Calculated properties

We ran DFT-r2SCAN on W$_{2}$TaN$_{3}$ (P4/mmm) and found that its near-Fermi-level density of states (DOS, window half-width ≈ 0.2 eV) is 0.209 states/eV per atom, its VRH shear modulus G is 215.8 GPa, its aggregate Young's modulus Y (VRH) is 536.5 GPa, its C$_{11}$ is 753.4 GPa, its C$_{12}$ is 123.6 GPa and its C$_{13}$ is 156.3 GPa. When AgRhCa (Imma) is calculated with r2SCAN+rVV10, the near-Fermi-level density of states (DOS, window half-width ≈ 0.2 eV) is 0.672 states/eV per atom. We ran DFT-HSE06 on SnAu$_{2}$Ti (P4/mmm) and found that its near-Fermi-level density of states (DOS, window half-width ≈ 0.2 eV) is 0.569 states/eV per atom and its Fermi velocity averaged over the Fermi surface is 4.442 10⁵ m/s. When ZrCoGe2 (P4/nmm) is calculated with DFT-PBEsol, the near-Fermi-level density of states (DOS, window half-width ≈ 0.2 eV) is 0.534 states/eV per atom, the VRH shear modulus G is 86.52 GPa, the aggregate Young's modulus Y (VRH) is 215.3 GPa, the C$_{11}$ is 239.9 GPa, the C$_{12}$ is 97.78 GPa and the C$_{13}$ is 101.5 GPa. We ran DFT-PBEsol on Cu$_{2}$As (Fm$\bar{3}$m) (in the unit cell of Rh$_{2}$As) and found that its near-Fermi-level density of states (DOS, window half-width ≈ 0.2 eV) is 0.390 states/eV per atom, its Fermi velocity averaged over the Fermi surface is 8.026 10⁵ m/s, its intraband plasma frequency ω$_{p}$ (isotropic average) is 6.714 eV and its ⟨ρλ⟩ (orientational average) is 9.077 10⁻¹⁶ Ω m². We ran DFT-HSE06 on ZnSn$_{2}$MgTe$_{4}$ (C2/m) and found that its near-Fermi-level density of states (DOS, window half-width ≈ 0.2 eV) is 0.104 states/eV per atom. When Mg3SnS4 (P4/mmm) (+1.8% shear strain between [100] and [001]) is calculated with DFT-r2SCAN, the near-Fermi-level density of states (DOS, window half-width ≈ 0.2 eV) is 0.018 states/eV per atom, the ΔE vs. the undeformed cell is 0.762 meV/atom and the shear stress component is 0.690 GPa. We ran DFT (LDA) on Pd$_{3}$Mo (R$\bar{3}$m) (strained +6.75% in shear between [1$\bar{1}$00] and [11$\bar{2}$0]) and found that its near-Fermi-level density of states (DOS, window half-width ≈ 0.2 eV) is 0.946 states/eV per atom, its Fermi velocity averaged over the Fermi surface is 4.166 10⁵ m/s, its ΔE vs. the undeformed cell is 11.29 meV/atom and its shear stress component is 4.091 GPa. We ran DFT (LDA) on CuW$_{2}$CS$_{2}$ (P3m1) (in the unit cell of Nb$_{2}$CuCS$_{2}$) and found that its near-Fermi-level density of states (DOS, window half-width ≈ 0.2 eV) is 0.467 states/eV per atom. We ran TM on Al$_{3}$Cu$_{2}$W$_{3}$ (P3m1) and found that its near-Fermi-level density of states (DOS, window half-width ≈ 0.2 eV) is 0.573 states/eV per atom. We ran rMS-RPBEl on Zn$_{2}$Cu$_{3}$Sr (P6/mmm) and found that its near-Fermi-level density of states (DOS, window half-width ≈ 0.2 eV) is 0.332 states/eV per atom. We ran rSCAN on YAlGe (P-62m) and found that its near-Fermi-level density of states (DOS, window half-width ≈ 0.2 eV) is 0.316 states/eV per atom. We ran HSE03 on L12 GaFe$_{3}$ (Pm$\bar{3}$m) (-2% (001) biaxial strain) and found that its near-Fermi-level density of states (DOS, window half-width ≈ 0.2 eV) is 0.379 states/eV per atom, its spin polarisation near the Fermi level is -31.33 %, its largest on-site spin moment is 3.050 Bohr magnetons, its ΔE vs. the undeformed cell is -16.25 meV/atom and its mean in-plane stress (negative in compression) is 1.310 GPa. Experimentally, unstrained GaFe3 (Fm-3m) has an ordered moment of 2.18 μB (for Fe, 298 K, site D). When Al$_{6}$PdY$_{2}$ (P$\bar{3}$m1) is calculated with DFT-r2SCAN, the near-Fermi-level density of states (DOS, window half-width ≈ 0.2 eV) is 0.440 states/eV per atom. We ran r2SCAN+D3(BJ)+SOC on famatinite Cu$_{3}$SbS$_{4}$ (I$\bar{4}$2m) and found that its near-Fermi-level density of states (DOS, window half-width ≈ 0.2 eV) is 0.131 states/eV per atom. When Cu3Si2 (R-3m) (+1.12% shear strain between [0001] and [1-100]) is calculated with DFT-r2SCAN, the near-Fermi-level density of states (DOS, window half-width ≈ 0.2 eV) is 0.250 states/eV per atom, the ΔE vs. the undeformed cell is 0.315 meV/atom and the shear stress component is 0.731 GPa. We ran DFT-HSE06 on RhTiAs (P$\bar{6}$2m) and found that its near-Fermi-level density of states (DOS, window half-width ≈ 0.2 eV) is 0.362 states/eV per atom. When YLaTe$_{2}$N$_{6}$ (Amm2) is calculated with DFT-r2SCAN, the near-Fermi-level density of states (DOS, window half-width ≈ 0.2 eV) is 0.156 states/eV per atom. When In$_{4}$BAs$_{3}$Sb$_{2}$ (R3m) is calculated with SG4, the near-Fermi-level density of states (DOS, window half-width ≈ 0.2 eV) is 0.087 states/eV per atom. We ran DFT-r2SCAN on Ga$_{2}$Cu$_{6}$N (Fm$\bar{3}$m) (remark: doubtful) and found that its near-Fermi-level density of states (DOS, window half-width ≈ 0.2 eV) is 0.385 states/eV per atom. We ran DFT (LDA) on SnMn$_{2}$S$_{4}$ (Cmmm) and found that its near-Fermi-level density of states (DOS, window half-width ≈ 0.2 eV) is 0.088 states/eV per atom and its largest on-site spin moment is 4.170 Bohr magnetons. We ran SCAN+rVV10 on black elemental phosphorus (Cmce) (ε = -2.25% along [100], all other strain components zero) and found that its near-Fermi-level density of states (DOS, window half-width ≈ 0.2 eV) is 0.014 states/eV per atom, its ΔE vs. the undeformed cell is 7.351 meV/atom and its axial stress under uniaxial loading (tensile positive) is -5.335 GPa. When AlAg$_{3}$ (Pmm2) (in the unit cell of Ag$_{3}$In) is calculated with DFT-r2SCAN (remark: doubtful: the k-mesh, or the interpolation on it, may be too coarse), the near-Fermi-level density of states (DOS, window half-width ≈ 0.2 eV) is 0.309 states/eV per atom. When ZnHf$_{2}$ (I4/mmm) is calculated with TPSS, the near-Fermi-level density of states (DOS, window half-width ≈ 0.2 eV) is 0.731 states/eV per atom and the Fermi velocity averaged over the Fermi surface is 3.933 10⁵ m/s. When Pb$_{5}$Sb$_{2}$OTe (P4/mmm) is calculated with r2SCAN+rVV10, the near-Fermi-level density of states (DOS, window half-width ≈ 0.2 eV) is 0.113 states/eV per atom. When Pt$_{2}$Co (Immm) is calculated with DFT-PBEsol, the near-Fermi-level density of states (DOS, window half-width ≈ 0.2 eV) is 0.983 states/eV per atom, the Fermi velocity averaged over the Fermi surface is 3.779 10⁵ m/s, the spin polarisation near the Fermi level is -36.74 % and the largest on-site spin moment is 1.945 Bohr magnetons. When Ta4N3 (I4/mmm) (+2.4% uniaxial strain along [001], other dimensions held) is calculated with DFT-PBEsol, the near-Fermi-level density of states (DOS, window half-width ≈ 0.2 eV) is 0.335 states/eV per atom, the ΔE vs. the undeformed cell is 13.12 meV/atom and the axial stress under uniaxial loading (tensile positive) is 14.40 GPa. We ran DFT-HSE06 on Pt$_{6}$MgSi (P4/mmm) and found that its near-Fermi-level density of states (DOS, window half-width ≈ 0.2 eV) is 0.483 states/eV per atom. We ran r2SCAN+rVV10 on Ga$_{3}$AlPd$_{4}$Y$_{2}$ (Amm2) and found that its near-Fermi-level density of states (DOS, window half-width ≈ 0.2 eV) is 0.624 states/eV per atom. We ran r2SCAN+rVV10 on Sn$_{3}$Si$_{2}$C$_{3}$ (Fmm2) (in the unit cell of Ge$_{3}$Si$_{2}$C$_{3}$) and found that its near-Fermi-level density of states (DOS, window half-width ≈ 0.2 eV) is 0.075 states/eV per atom. When NiZr$_{2}$Sb (Amm2) is calculated with DFT-PBEsol, the near-Fermi-level density of states (DOS, window half-width ≈ 0.2 eV) is 1.008 states/eV per atom, the Fermi velocity averaged over the Fermi surface is 2.166 10⁵ m/s, the VRH shear modulus G is 59.77 GPa, the aggregate Young's modulus Y (VRH) is 156.3 GPa, the Poisson's ratio (Voigt–Reuss–Hill average) is 0.307 and the longitudinal sound velocity v$_{l}$ (polycrystalline) is 5.238 km/s. We ran vdW-DF2 on Mo$_{5}$WN$_{3}$ (P3m1) and found that its near-Fermi-level density of states (DOS, window half-width ≈ 0.2 eV) is 0.630 states/eV per atom.